rev-vdW-DF2 run on otherwise H-covered Si(110), band of the antisymmetric Ge-H stretch of GeH3 bonded to Ge (one mode per cell) at the reacting site before the step GeH3* → GeH* + H2(g) (at two bonded surface atoms (Ge-GeH3 and Ge-H)), 1.3 nm² cell finished: harmonic wavenumber = 2053 cm^-1
rev-vdW-DF2 run on α-cristobalite SiO₂(101) with a single-silanol density of 4.9 nm⁻², band of the antisymmetric C-H stretch of CH3 bonded to N (the 3rd highest in wavenumber of 3 such; one mode per cell) at the reacting site after the step O-H* + Hf(NEtMe)4 → O-Hf(NEtMe)3* + HNEtMe, computational cell 1.6 nm² in area (remark: such values missed their lab check in r2SCAN+rVV10; the product may have lower forms) finished: harmonic wavenumber = 2881 cm^-1